Computed values

Crystal	Symmetry	System	Theory	Remark	Result
Hg3CdS4	Pmn21	-	r2SCAN+rVV10	-	rms displacement at 298 K (Hg, a) 0.194 Å; rms displacement at 298 K (Hg, b) 0.194 Å; rms displacement at 298 K (Hg, c) 0.201 Å; rms displacement at 298 K (Cd, a) 0.151 Å; rms displacement at 298 K (Cd, b) 0.151 Å; rms displacement at 298 K (Cd, c) 0.154 Å
La2ScAlO6	P2_1/c, monoclinic	Sc-on-La antisite	r2SCAN with HSE06 band edges	-	zero phonon line (hole capture at charge -1) 5.27 eV; relaxation energy (hole capture at charge -1) 1.14 eV; mean phonon energy (hole capture at charge -1) 50 meV; emission peak if radiative (hole capture at charge -1) 4.14 eV; emission width at 300 K (hole capture at charge -1) 0.65 eV
KNi2S2	I4/mmm, tetragonal	-	r2SCAN meta-GGA	-	Curie temperature 396 K
rhombohedral perovskite lanthanum aluminium oxide	-	substitutional Sr on the La site paired with substitutional Hf on the Al site	PBE0	-	transition level above valence band (+2/+1) 0.40 eV; transition level above valence band (+1/0) 0.46 eV
scandium (0001)/sinoite-structured disilicon dinitride oxide (110) stack	-	-	r2SCAN+rVV10	this method failed its lab check	contact angle 0 degrees
non-crystalline Hf33.33O66.67	-	substitutional Fe on the Hf site	HSE06 hybrid DFT	this method failed its lab check; a learned potential made the glass; often metastable	standard deviation over sites of the transition level above valence band (-2/-3) 0.36 eV
SrMg4Au2	P4_2/mnm, tetragonal	-	r2SCAN meta-GGA	-	field gradient Vzz (Au) 16.2 ×10²¹ V/m²; field gradient's asymmetry (Au) 0.26; quadrupole coupling size (Au) 214 MHz; highest NQR line (Au) 108 MHz
KSb	P2_1/c, monoclinic	vacancy on the Sb sublattice, site 4e at 0.32 0.6 0.29	DD-RSH-CAM	-	transition level below conduction band (+1/-1) 0.49 eV
Cs2OsF6	P-3m1	-	r2SCAN meta-GGA	-	field gradient Vzz (Os) 39.4 ×10²¹ V/m²; field gradient's asymmetry (Os) 0.33
Y2AuSb4	P-4m2	197Au Mössbauer spectrum	r2SCAN+rVV10	-	quadrupole splitting (Au) 0.61 mm/s; field gradient Vzz (Au) 5.72 ×10²¹ V/m²; field gradient's asymmetry (Au) 0.00
Ba4In2Te2S5	P4/mbm, tetragonal	-	r2SCAN+rVV10 and r2SCAN	-	electron Frohlich coupling 3.59; electron polaron binding 100 meV
CuZnGaSe3	Cm, monoclinic	substitutional Mg on the Ga site	HSE06 hybrid DFT	-	transition level above valence band (0/-1) 0.04 eV; transition level below conduction band (0/-1) 1.15 eV
Cs2CrAs2	Ibam	-	r2SCAN+SOC	-	magnetic anisotropy constant 0.13 MJ/m³; magnetic anisotropy energy 0.14 meV per magnetic atom
double perovskite LiLa2OsO6	-	-	r2SCAN meta-GGA	-	field gradient Vzz (Os) -1.67 ×10²¹ V/m²; field gradient's asymmetry (Os) 0.50; quadrupole coupling size (Os) 34.7 MHz; highest NQR line (Os) 18.1 MHz
Zr2FeRu	P4/mmm, tetragonal	-	r2SCAN+SOC	-	orbital moments (spins along c, Fe) 0.025 μB; orbital moments (spins along a, Fe) 0.027 μB
LiHo3Ge2O8F2	C2/c, monoclinic	substitutional Al on the Ge site, in the growth that favours it most	r2SCAN with HSE06 band edges	-	formation energy with Fermi level at valence band top (charge 0) 2.26 eV; formation energy with Fermi level at valence band top (charge -1) 3.50 eV